an As dangling bond (backed by two Ga and one Al) with added OH near the interface of Al2O3 on As-terminated GaAs(001), 1.0 Å into the GaAs from interface 2, the lower As-terminated (001) face of GaAs against Al2O3
functional: HSE06 hybrid DFT
remark: one site in one model; shallow levels aren't counted; a lower structure may be missing; the passivant also bonds to other atoms
charge state stable throughout the band gap of GaAs: 0.00 e